IrCl(CO)3* dissociation to Ir(CO)3* and Cl* on the Al/Ir-terminated IrAl(110) surface at a preadsorbed H coverage of 7.8 nm⁻² (in-plane cell area 1.02 nm²) was studied in harmonic transition-state theory on rev-vdW-DF2 (remark: this method missed its lab check on clean surfaces' barriers; a bond is so stretched that an adsorbate may be little more than its pieces; an adsorbed state may be short-lived; may be too fast, as any rise to the separated fragments isn't counted), where its log10 of the forward rate constant in s⁻¹ (200 °C) equals 9.9, its log10 of the forward rate constant in s⁻¹ (300 °C) equals 10.4 and its log10 of the forward rate constant in s⁻¹ (400 °C) equals 10.8. Within RPBE//rev-vdW-DF2, the dissociation of adsorbed Si2H6 to adsorbed SiH3SiH2 and H on Mo(110) with 2.3 preadsorbed acetylacetonate ligands per nm² (1.75 nm² cell, acac: acetylacetonate) (remark: an adsorbed state may be short-lived; the layer has a lower arrangement that the search missed; further bonds break past the saddle) is found to have a reverse activation barrier from the separately adsorbed products of 1.29 eV.